Calculated properties

double perovskite NaLa2RuO6, species: H2 | DFT-r2SCAN | exothermicity of the H2 uptake reaction 1.43 eV per molecule | first-step H2 uptake by mass 1.01 %